{"formula": "trigonal AuCdSn₂", "sg": "#164", "xc": "PBE", "ρ_calc [g cm⁻³]": 8.687, "average nearest-neighbor distance [Å]": 2.882, "cell parameter a [Å]": 4.582, "unit cell dimension c [Å]": 5.749, "⟨d⟩ from the Cd site to its 8 NNs [Å]": 3.083}
{"formula": "willemite-II Si₃N₄", "case": "(110) biaxial strain, ε = -3%", "xc": "PBEsol", "ρ_calc [g cm⁻³]": 3.615, "average nearest-neighbor distance [Å]": 1.718, "shortest center-to-vertex distance in the Si coordination polyhedron [Å]": 1.714, "maximum distance from Si to its first-shell neighbors [Å]": 1.741, "(110) out-of-plane strain [%]": 1.727, "expt.": "unstrained Si3N4 (P63/m): density 3.2 g/cm³ (ceramic, hot-pressed, >95% Si3N4)"}